| Compound | Case | Method | Remark | Net spin on the atom (in its Voronoi cell) [electrons] |
|---|---|---|---|---|
| Si (silicon) | Sn_Si-F_i associate, charge 0, spin 1/2, about Cs symmetry, nucleus: Si with 4 Si at 2.33 to 2.37 Å, 3.22 Å from the atom with the most spin, mean of 2 alike | r²SCAN on HSE06 geometries | this charge is never the stable one; probably depends on the cell's size | 0.019 |